DFT (PBEsol) predicts that Ti4Sn3SrO12 [Amm2] (-1.5% uniaxial deformation along [010], cell otherwise fixed) (remark: doubtful) has an electron effective mass m* of 1.12 m_0.